Ni₃Co₅Nb₄ in Pm, No. 6 by PET-OMat-S (machine-learned potential) => volume 12.8 Å³/atom
(100) Al₂PdPtLa surface in P4/nmm, No. 129, 4.4 Å thick layer by HSE06 hybrid DFT => work function 2.94 eV